{"formula": "amorphous HfO2 surface bearing 6.7 OH groups per nm²", "case": "reaction O-H* + HfCl4 → O-HfCl3* + HCl, 1.19 nm² cell", "xc": "r²SCAN+rVV10", "remark": "one patch of a glass that a learned potential made", "length of the Hf-O bond created by the reaction, measured in the product [Å]": 1.88}
{"formula": "amorphous SiO2 with 4.1 OH per nm²", "case": "reaction O-H* + HfCp2Me2 → O-Hf(C5H5)Me2* + CpH (HfCp2Me2 = bis(cyclopentadienyl)dimethylhafnium), 1.45 nm² cell", "xc": "r²SCAN+rVV10", "remark": "one patch of a glass that a learned potential made; the slab has a lower form", "length of the Hf-O bond created by the reaction, measured in the product [Å]": 1.95}
{"formula": "hydroxylated monoclinic ZrO2(001) surface with a bridging OH density of 7.5 nm⁻²", "case": "reaction O-HfCl3* + H2O → O-HfCl2(OH)* + HCl (co-reactant's ligand exchange; following O-H* + HfCl4 → O-HfCl3* + HCl; the grafted Hf is bonded to two O and one OH of the surface), 1.07 nm² cell", "xc": "r²SCAN+rVV10", "remark": "other bonds change too", "Hf-O internuclear distance across the new bond in the optimized product structure [Å]": 2.03, "H-O internuclear distance across the new bond in the optimized product structure [Å]": 0.97}
{"formula": "amorphous TiO2 surface bearing 4.1 OH groups per nm²", "case": "reaction O-H* + HfCl4 → O-HfCl3* + HCl, 1.46 nm² cell", "xc": "r²SCAN+rVV10", "remark": "one patch of a glass that a learned potential made", "length of the Hf-O bond created by the reaction, measured in the product [Å]": 2.12}